Computed values

| Formula | Space group | Theory | Remark | Energy of mixing from PbCd2Sn2S5 and PbHg2Sn2S5 in the I4/mmm structure [meV/atom] |
|---|---|---|---|---|
| tetragonal PbCdHgSn2S5 | I4mm, No. 107 | PBE | doubtful: the cell and its end members may not have kept one structure | -1.878 |